| compound | system | functional | remark | ΔE$_{mix}$ vs. isostructural 2D WSSe and 2D MoSSe [meV/atom] |
|---|---|---|---|---|
| Mo$_2$WS$_3$Se$_3$ | isolated sheet | PET-OMat-S+D3(BJ) (machine-learned potential) | doubtful: the cell and its end members may not have kept one structure | 0.660 |
| Mo3WS4Se4 | sheet | revPBE | doubtful: it includes the strain energy of another functional's geometry | -1.625 |
| MoWS2Se2 | sheet | Stillinger-Weber (force field) | doubtful: the cell and its end members may not have kept one structure | 0.063 |